DFT results

Li adatom on monolayer 1H-MoS2 (free-standing, one S vacancy in the upper face) under 6% biaxial tension, adsorption site on approach from below; r²SCAN+rVV10 (remark: this method missed its lab check); height relative to the layer mid-plane (negative below): -2.90 Å
a-Ga-Zn-O (cation ratio Ga:Zn = 1:5), O atom (bonded to 1 Ga and 3 Zn; 2.81 Å from the defect) at an O vacancy holding one H (charge +1; as H on metal; the missing O was bonded to 1 Ga and 2 Zn; nearest metals Ga at 1.8 Å, Zn at 1.9 Å, Zn at 2.4 Å, Zn at 3.3 Å and Zn at 3.6 Å); DFT (r2SCAN) (remark: such values missed their lab check; a learned potential made the glass); C_Q (e²qQ/h) of ¹⁷O: 2.70 MHz; EFG tensor asymmetry: 0.36
GaN, F–Li defect pair (F_N–Li_Ga), charge 0, Cs symmetry, local vibrational mode: the highest of 6, mostly of atoms other than the defect's Li and F; DFT (r2SCAN) (remark: may lie within the host's longitudinal optical band); proportion of the vibrational mode's kinetic energy carried by an N neighbour 1.96 Å away from the Li of the defect (greater share of 2 such neighbours): 0.30; KE(N)/KE(mode) for N at 1.96 Å from defect Li (lower ratio of 2 such atoms): 0.28; modal KE fraction (N neighbour, 1.97 Å from defect Li): 0.03
MgO, O-site N, uncharged, spin magnetic moment 1 μ_B; r²SCAN + T-matrix (remark: not checked against measurements; leaves out scattering by the defect's spin or reorientation; the change in the bonds probably reaches beyond the atoms calculated); lowest-lying phonon scattering resonance frequency, phase-shift derived, sharp or broad: 11 THz
In0.5Ga0.5As(110) (clean surface), Cl atom (bonded to Hf, and to In of the surface) of intact adsorbed HfCl4, 0.69 nm⁻² coverage; HSE06 ΔSCF on r²SCAN+rVV10 geometries (remark: its lab check passed, but had no case like this; the alloy is an ordered stand-in); binding energy E_b of the chlorine 2p3/2 level with respect to the vacuum level of the surface without adsorbates (calibrated to one measured line): 204.26 eV
α-quartz GeO2, P–Y defect pair (P_Ge–Y_Ge), charge 0, C1 symmetry, local vibrational mode: the highest of 9, mainly a stretch of O-P; DFT (r2SCAN) (remark: its lab check passed, but had no case like this); wave number within the harmonic approximation: 1192 cm⁻¹; harmonic wavenumber after ¹⁶O → ¹⁸O isotopic substitution of one oxygen atom 1.49 Å from the defect's phosphorus: 1156 cm⁻¹
wurtzite GaN with Be on 25% of the cation sites and Hf on 25% of the cation sites, stress-free, one quasi-random Ga24Be12Hf12N48 cell, uniform polarization reversal through the layered hexagonal structure; r²SCAN+rVV10 (remark: not checked against measurements); ΔE_sw (switching barrier): 220.3 meV per formula unit; end-point energy difference of the switching path (final minus initial) at fixed dopant arrangement: 14.5 meV per formula unit; ferroelectric polarization P_s along c, half of the total reversal 2P_s: 109.4 μC/cm²
hydroxylated monoclinic HfO2 (001) facet with 7.6 μ-OH groups per nm², F atom (bonded to C, and to Hf of the surface) of intact adsorbed hexafluoroacetylacetone (enol), 0.95 nm⁻² coverage; r²SCAN on r²SCAN+rVV10 geometries (remark: at best metastable, as a reacted form is lower); F Bader charge (ground state): -0.68 e; Bader charge on core-ionised F, counting the hole's positive charge: 0.04 e; extra electrons in the adsorbate's Bader volumes with the core hole relative to the ground state (overestimate of charge transfer): 0.11
Pd (Fm-3m, cubic), I interstitial defect, alternative low-energy site, I coordinated by 7 Pd, 1.79 Å from the nearest ideal Pd position; PBEsol on rescaled r²SCAN geometries (remark: not checked against measurements; run without spin, though r2SCAN would give the crystal moments; the small cell strains the interstitial, raising its energy); site energy relative to the r2SCAN minimum, I surrounded by 10 Pd with displaced host Pd, ZPE-uncorrected: 0.06 eV
alpha-quartz SiO2 (P3221), Zr on Si's site next to interstitial F, in its lowest form at each charge; DD-r²SCAN (remark: not checked against measurements); trap level E_t − E_v (0/-1): 3.60 eV; linear pressure coefficient of ε(0/-1) − E_VBM: 114 meV/GPa; pressure coefficient of E_C − ε(0/-1): 15 meV/GPa
N2(a) → 2 N(a), RuAl(110), Al/Ru termination; r²SCAN+rVV10//rev-vdW-DF2 (remark: not checked against measurements; the slab's lower magnetic state isn't used); Δ_rE for separately adsorbed species: -1.14 eV
Ti (P63/mmc, hexagonal), close-packed steps, alternately of type A and type B, between (0001) terraces, vicinal (0 1 -1 11), 13.8 Å terraces, step height 1 ML, no reconstruction, avg. of 2 alternating steps; r²SCAN+rVV10 on rescaled PBEsol geometries (remark: run without spin, though a magnetic state lies lower; such dipoles came out smaller than the few measured ones); step dipole moment per repeat unit (positive when it reduces the work function): 0.434 D